DFT results

initially bare rutile GeO2(110), after replacing 2.8 O per nm² by 2 Cl each (1.07 nm² cell) was studied in r2SCAN+rVV10 (remark: sensitive to the slab's thickness), where its initial-state mean Bader charge of the surface germanium atoms that go on to bond 1 added Cl equals 2.54 e, its avg. Bader partial charge, surface Ge carrying 1 added Cl, after modification equals 2.49 e, its mean interatomic distance, prior to modification, along the Ge–O back bonds that stay intact, for surface Ge binding 1 added Cl equals 1.907 Å and its mean d(Ge–O) of intact back bonds, post-modification, surface Ge with 1 added Cl equals 1.901 Å.

SrTiO<sub>3</sub>(001) (tetragonal, TiO<sub>2</sub>-terminated), bare before adsorption of 2.5 HF per nm² (1.21 nm² cell) was studied in r2SCAN+rVV10 (remark: a rebuilt layer, which a real surface needn't reach), where its initial-state mean Bader charge of the surface strontium atoms that go on to bond 1 added F equals 1.62 e, its avg. Bader partial charge, surface Sr carrying 1 added F, after modification equals 1.63 e, its mean interatomic distance, prior to modification, along the Sr–O back bonds that stay intact, for surface Sr binding 1 added F equals 2.691 Å and its mean d(Sr–O) of intact back bonds, post-modification, surface Sr with 1 added F equals 2.738 Å.